Q: What does GGA-PBE give for H3 Ni1 Tb1 (space group Cmcm, no. 63)?
A: The shear modulus of elasticity is 52 GPa and the Young's modulus is 132 GPa.